Calculated properties

| crystal | symmetry | system | functional | result |
|---|---|---|---|---|
| TiZnGa | No. 194 | - | MACE-MPA-0 (machine-learned potential) | isotropic shear modulus μ (Hill approximation) 84.74 GPa; E_VRH 203.7 GPa; elastic constant C11 243.3 GPa; elastic constant C12 57.91 GPa; elastic constant C13 64.53 GPa; elastic constant C33 174.3 GPa |
| Nb3Ru6AlAg2 | Immm | - | DFT-PBEsol | isotropic shear modulus μ (Hill approximation) 72.08 GPa; E_VRH 196.5 GPa; Hill-averaged Poisson ratio 0.363; longitudinal acoustic velocity (polycrystalline average) 5.644 km/s; S-wave velocity of the polycrystalline material 2.615 km/s; Debye temperature (elastic) 357.1 K |
| TiIr4Al3 | No. 123 | - | PET-OMat-S (machine-learned potential) | isotropic shear modulus μ (Hill approximation) 110.7 GPa; E_VRH 285.4 GPa; elastic constant C11 438.8 GPa; elastic constant C12 81.68 GPa; elastic constant C13 169.5 GPa; elastic constant C33 311.7 GPa |
| Zr2SnSe6 | No. 162 | - | PET-OMat-S+D3(BJ) (machine-learned potential) | isotropic shear modulus μ (Hill approximation) 21.26 GPa; E_VRH 53.59 GPa; elastic constant C11 93.01 GPa; elastic constant C12 33.70 GPa; elastic constant C13 15.16 GPa; elastic constant C33 47.35 GPa |
| Ta5Nb3 | No. 123 | - | SevenNet-l3i5 (machine-learned potential) | isotropic shear modulus μ (Hill approximation) 15.05 GPa; E_VRH 43.98 GPa; elastic constant C11 235.5 GPa; elastic constant C12 168.1 GPa; elastic constant C13 168.2 GPa; elastic constant C33 235.9 GPa |
| AgMgInTe3 | No. 8 | - | MACE-MPA-0 (machine-learned potential) | isotropic shear modulus μ (Hill approximation) 11.18 GPa; E_VRH 30.27 GPa; Hill-averaged Poisson ratio 0.353; longitudinal acoustic velocity (polycrystalline average) 3.145 km/s; S-wave velocity of the polycrystalline material 1.497 km/s; Debye temperature (elastic) 153.4 K |
| Cs2CeBr6 | No. 164 | - | PET-OMat-S (machine-learned potential) | isotropic shear modulus μ (Hill approximation) 2.89 GPa; E_VRH 7.67 GPa; elastic constant C11 17.37 GPa; elastic constant C12 6.16 GPa; elastic constant C13 3.13 GPa; elastic constant C33 9.92 GPa |
| filled β-cristobalite-type CsTaN2 | No. 227 | - | optB88-vdW | isotropic shear modulus μ (Hill approximation) 33.65 GPa; E_VRH 91.63 GPa; elastic constant C11 138.7 GPa; elastic constant C12 96.02 GPa; elastic constant C44 45.69 GPa |
| Rb2SeCl6 | Fm-3m | - | PET-MAD-S 1.6 (machine-learned potential) | isotropic shear modulus μ (Hill approximation) 8.20 GPa; E_VRH 20.71 GPa; elastic constant C11 22.09 GPa; elastic constant C12 10.80 GPa; elastic constant C44 10.53 GPa; Hill-averaged Poisson ratio 0.263 |
| Mn2FeMoO6 | R3 | - | MACE-MPA-0 (machine-learned potential) | isotropic shear modulus μ (Hill approximation) 32.35 GPa; E_VRH 88.24 GPa; elastic constant C11 177.1 GPa; elastic constant C12 99.80 GPa; elastic constant C13 65.34 GPa; elastic constant C33 162.7 GPa |
| AuSbTe2 | Amm2 | - | PET-MAD-S 1.6 (machine-learned potential) | isotropic shear modulus μ (Hill approximation) 27.23 GPa; E_VRH 70.92 GPa; Hill-averaged Poisson ratio 0.302; longitudinal acoustic velocity (polycrystalline average) 3.309 km/s; S-wave velocity of the polycrystalline material 1.761 km/s; Debye temperature (elastic) 194.9 K |
| MgZr6Al | No. 65 | Cmmm ordered phase | EAM (force field) | isotropic shear modulus μ (Hill approximation) 27.36 GPa; E_VRH 74.89 GPa; maximum zone-centre phonon frequency ω_max of the modelled cell 301.7 1/cm; relative energy E_rel (reference: P4/mmm ordering) -3.031 meV/atom; Hill-averaged Poisson ratio 0.368; longitudinal acoustic velocity (polycrystalline average) 4.870 km/s |